Computed values

Compound	Space group	Method	Result
YGaS3	Ama2	r²SCAN+rVV10	electron effective mass m_e* along the a direction 0.26 m0; m_e* along c 0.98 m0
C26H38Cl2N2O4Ru2	P-1, no. 2	r²SCAN+rVV10	electron m* at 2° relative to [10−1] 2.7 m0; electron m* at 24° relative to [1−10] 11 m0; electron m* at 10° relative to [111] 30 m0
C6H14CuN4O12	P-1	r²SCAN+rVV10	electron effective mass at 7° from the normal to the ac plane 34 m0
NiO6SbSr2	I4/m, no. 87	r²SCAN+U	in-plane electron effective mass m*_ab 3.8 m0; m_e* along c 1.3 m0
P2Se7	P-1, no. 2	r²SCAN+rVV10	m_e* at 10° from the (100) plane normal 1.2 m0; m_e* at 5° from b 2.4 m0; electron effective mass at 13° from the normal to the ab plane 7.7 m0
CoPuO4(OH)2	P-1	r²SCAN+U	m_e* at 17° from b 1.9 m0; effective mass of electrons at an angle of 11° to the crystallographic c axis 4.0 m0; m_e* at 4° from the (100) plane normal 47 m0
GeO5TlU	C2/c, no. 15	r²SCAN+U	electron effective mass along b 2.1 m0; m_e* at 6° from a 3.4 m0; electron effective mass at 6° from the normal to the ab plane 9.0 m0
MoN6Th3	Cmc21, no. 36	DFT (r2SCAN)	m_e* along c 2.3 m0; electron effective mass m_e* along the a direction 3.6 m0; electron effective mass along b 3.8 m0
Na2PmTe4Y	P2/m, no. 10	r²SCAN+rVV10	electron effective mass along b 0.41 m0; m_e* at 2° from a 0.44 m0; electron effective mass at 2° from the normal to the ab plane 0.63 m0
Al2S3SeZn	P1, no. 1	DFT (r2SCAN)	electron m* at 5° relative to [110] 0.23 m0; [1−10]-direction electron mass 0.46 m0; electron effective mass at 5° from the normal to the ab plane 0.74 m0
K2MgNp3O12	C2/m, no. 12	DFT (r2SCAN)	electron effective mass along b 20 m0
AgAs2O6	C2/c, no. 15	DFT (r2SCAN)	m_e* at 2° from a 3.4 m0; electron effective mass along b 4.4 m0; electron effective mass at 2° from the normal to the ab plane 7.0 m0
Bi2O6PtZn	P21/c, no. 14	DFT (r2SCAN)	effective mass of electrons at an angle of 4° to the crystallographic c axis 0.66 m0; electron effective mass along b 0.79 m0; m_e* at 4° from the (100) plane normal 0.97 m0
Gd7O12Y	I212121, no. 24	DFT (r2SCAN)	m_e* along c 0.64 m0; electron effective mass along b 0.64 m0; electron effective mass m_e* along the a direction 0.65 m0
Cl14KZr	P1, no. 1	r²SCAN+rVV10	m_e* at 10° from the (100) plane normal 21 m0; m_e* at 19° from b 35 m0
Cl6In2Th	P21/c, no. 14	r²SCAN+rVV10	effective mass of electrons at an angle of 11° to the crystallographic c axis 5.9 m0; electron effective mass along b 8.9 m0; m_e* at 11° from the (100) plane normal 9.1 m0
BaGe2O7Zr	C2, no. 5	DFT (r2SCAN)	electron effective mass at 20° from the normal to the ab plane 0.45 m0; electron m* at 11° relative to [10−1] 0.54 m0; electron effective mass along b 0.61 m0
F6OZn4	P42/nmc, no. 137	DFT (r2SCAN)	in-plane electron effective mass m*_ab 0.40 m0; m_e* along c 0.42 m0
Li4GeRuO6	C2	DFT (r2SCAN)	m_e* at 3° from the (100) plane normal 2.1 m0; electron effective mass along b 4.7 m0; effective mass of electrons at an angle of 3° to the crystallographic c axis 6.0 m0
Cl6Mg2Zn	P-31m, no. 162	r²SCAN+rVV10	in-plane electron effective mass m*_ab 0.53 m0; m_e* along c 0.57 m0
Rb2KNbOF5	I4mm	DFT (r2SCAN)	in-plane electron effective mass m*_ab 14 m0; m_e* along c 4.8 m0
FrInO8Se2	P-3, no. 147	DFT (r2SCAN)	in-plane electron effective mass m*_ab 0.52 m0; m_e* along c 0.81 m0
CaCl4K2	Pbam, no. 55	r²SCAN+rVV10	m_e* along c 0.46 m0; electron effective mass m_e* along the a direction 0.55 m0; electron effective mass along b 0.63 m0
Bi2InLiO6	R3, no. 146	DFT (r2SCAN)	in-plane electron effective mass m*_ab 1.6 m0; m_e* along c 1.1 m0
Sr2MnHfO6	I4/m	r²SCAN+U	in-plane electron effective mass m*_ab 0.52 m0; m_e* along c 1.4 m0
Ce2PoO2	I4/mmm	DFT (r2SCAN)	in-plane electron effective mass m*_ab 1.1 m0; m_e* along c 5.1 m0
Ag2Cl6KLa	R3, no. 146	r²SCAN+rVV10	in-plane electron effective mass m*_ab 0.63 m0; m_e* along c 0.57 m0
Ba2MnO24Sr6Ti7	Cmm2, no. 35	r²SCAN+U	electron effective mass along b 1.6 m0; electron effective mass m_e* along the a direction 1.7 m0; m_e* along c 2.9 m0
Br8Mn2Rb3Tl	P-3m1, no. 164	r²SCAN+U+rVV10	in-plane electron effective mass m*_ab 2.0 m0; m_e* along c 12 m0
AsCsP2Se7	C2, no. 5	r²SCAN+rVV10	electron m* at 10° relative to [101] 0.27 m0; electron effective mass along b 0.54 m0; effective mass of electrons at an angle of 21° to the crystallographic c axis 1.5 m0
K3PaSn2S6	C2/m	r²SCAN+rVV10	m_e* at 10° from a 34 m0; electron effective mass along b 47 m0
ILiO6Pd	P-31c, no. 163	DFT (r2SCAN)	in-plane electron effective mass m*_ab 3.3 m0; m_e* along c 6.2 m0